{"compound": "Ge4 Mn1 Ti7", "space_group": "C2/m", "system": "+0.8% isotropic strain within the (001) plane", "method": "PET-OMAD-S (machine-learned potential)", "remark": "without LO-TO splitting", "top zone-centre optical mode [cm⁻¹]": 363}